r2SCAN meta-GGA run on GdGa2Sb (P4/mmm) (remark: doubtful) finished: mean magnitude of the group velocity on the Fermi surface = 6.932 10⁵ m/s